DFT results

[r2SCAN] RaBe2As2 (I4/mmm): hole mass (in the ab plane) = 0.27 m_e, hole mass (along c) = 0.99 m_e
[HSE06] K4P21I (Cmcm): theoretical band gap = 1.8 eV
[r²SCAN+rVV10] NaTlCd2Cl6 (C2/c): volume = 29 Å³/atom
[r²SCAN+rVV10] C24H30Ho2O18P6 (P-1): elastic constant (C45) = 4.8 GPa, elastic constant (C46) = -0.9 GPa, elastic constant (C56) = 1.5 GPa